Crystal	Method	Remark	Energy of adsorption from the free atom (negative for stable adsorption) [eV]
Cr_1 on Re(0001)	GGA-PBEsol	the same calculation in r2SCAN+rVV10 missed its lab check on metal adatoms; functionals disagree on its spin	-3.399
a single Al adatom on Au(111) under 3% of biaxial tension	RPBE	the same calculation in r2SCAN+rVV10 missed its lab check on metal adatoms; the adatom is metastable, as it's lower once it enters or rearranges the surface	-3.316
single Si adatom on a WS2 monolayer	rev-vdW-DF2	not checked against measurements	-1.329
isolated S adatom on clean β-Si3N4(0001)	r2SCAN+rVV10	not checked against measurements; the adatom is metastable, as it's lower once it enters or rearranges the surface; the surface is metastable, as it has a lower form	-3.749
lone Al adatom on an Pb-doped Al(111) surface (1/4 of top-layer sites substituted)	GGA-PBEsol	the same calculation in r2SCAN+rVV10 missed its lab check on metal adatoms; the adatom is metastable, as it's lower once it enters or rearranges the surface; the added element's arrangement is assumed	-3.084
single Si adatom on α-quartz SiO2(0001) with 9.7 geminal silanols per nm²	r2SCAN+rVV10	not checked against measurements; the adatom is only metastable, as it can react with the surface	-0.883
single Mn adatom on single-layer WSe2 with its in-plane lattice constant expanded by 3% in both directions	HSE06+D3(BJ)//r2SCAN+rVV10	the same calculation in r2SCAN+rVV10 missed its lab check on metal adatoms	-0.642
a single Cu adatom on graphene under 1.5% of biaxial tension	rev-vdW-DF2	the same calculation in r2SCAN+rVV10 missed its lab check on metal adatoms	-0.453
Co_1 on Ag(110)	GGA-PBEsol	the same calculation in r2SCAN+rVV10 missed its lab check on metal adatoms; the adatom is metastable, as it's lower once it enters or rearranges the surface	-3.526
lone Pb adatom on an octahedrally coordinated (1T) PtS2 monolayer	rev-vdW-DF2	the same calculation in r2SCAN+rVV10 missed its lab check on metal adatoms	-1.817
single W adatom on Cu-substituted Ru(0001) (Cu in 1/4 of the top layer)	r2SCAN+rVV10	this method missed its lab check on metal adatoms; the program warned about an electronic state; the slab's magnetism may be an artefact; the added element's arrangement is assumed	-6.994
adsorbed Co monomer on N-modified Cu(111) (¼ ML N)	RPBE	the same calculation in r2SCAN+rVV10 missed its lab check on metal adatoms; the adatom is metastable, as it's lower once it enters or rearranges the surface; functionals disagree on its spin; the added element's arrangement is assumed	-4.663
Os_1 on Pt(100)	GGA-PBEsol	the same calculation in r2SCAN+rVV10 missed its lab check on metal adatoms; the adatom is metastable, as it's lower once it enters or rearranges the surface	-7.287
single Y adatom on uncoated MgO(100)	r2SCAN+rVV10	this method missed its lab check on metal adatoms	-1.827
single Ag adatom on uncoated ZrN(100)	r2SCAN+rVV10	this method missed its lab check on metal adatoms; the program warned about an electronic state	-2.138
isolated Zr adatom on clean β-Mo2N(001)	RPBE	the same calculation in r2SCAN+rVV10 missed its lab check on metal adatoms	-4.856
a single Cu adatom on Ti(0001) under 3% of biaxial compression	RPBE	the same calculation in r2SCAN+rVV10 missed its lab check on metal adatoms; the clean slab's structure differs between functionals	-3.086
Os_1 on Pd(100)	RPBE	the same calculation in r2SCAN+rVV10 missed its lab check on metal adatoms; the adatom is metastable, as it's lower once it enters or rearranges the surface; the slab's magnetism may be an artefact	-4.899
a single Al adatom on bare α-Al2O3(0001)	rev-vdW-DF2	the same calculation in r2SCAN+rVV10 missed its lab check on metal adatoms	-2.624
Mn_1 on Rh(110)	GGA-PBEsol	the same calculation in r2SCAN+rVV10 missed its lab check on metal adatoms	-4.643
single Fe adatom on bare W-terminated WC(0001)	r2SCAN+rVV10	this method missed its lab check on metal adatoms	-4.309
Pd_1 on Ta(100)	r2SCAN+rVV10	this method missed its lab check on metal adatoms	-5.696
single Pd adatom on a MoTe2 monolayer	HSE06+D3(BJ)//r2SCAN+rVV10	the same calculation in r2SCAN+rVV10 missed its lab check on metal adatoms	-2.656
Nb_1 on Mo(211)	r2SCAN+rVV10	this method missed its lab check on metal adatoms; the slab's magnetism may be an artefact	-6.401